First-principles data

We ran HSE06, on the structure from r²SCAN+U+rVV10 on triclinic V6Fe4Mn3O24 (P-1) and found that its electronic part of the relative permittivity (εel) is 4.59. When ZrRh6Ge4 (P-6m2) is calculated with r2SCAN meta-GGA, the total magnetic moment per atom is 0.00 μB per atom.